Calculations on NiPdPt4Ge3 (No. 6) with GGA-PBE yield a mean Pd–neighbor distance (11 nearest neighbors) of 2.825 angstrom and a mean Ni–neighbor distance (11 nearest neighbors) of 2.791 angstrom.